Simulation summary

compound	space group	functional	volume [Å³/atom]
Ga6Pt6CoY4	Im-3m, #229	PBE	18.0